Ge vacancy with added 2 H near the interface of pseudomorphic Si0.5Ge0.5 on Si(001), 3.5 Å deep in Si<sub>0.5</sub>Ge<sub>0.5</sub>, measured from interface 1 by r2SCAN (remark: one site in one model; this method missed its lab check) → Si-H bond distance, charge state 0 1.474 Å, harmonic Si-H stretch frequency at charge 0 2254 cm^-1, anharmonically corrected Si-H stretching frequency, q = 0 2175 cm^-1, harmonic vibrational frequency of the Si-D stretch, charge 0 1621 cm^-1, anharmonic Si-deuterium stretching vibrational frequency in the 0 charge state 1581 cm^-1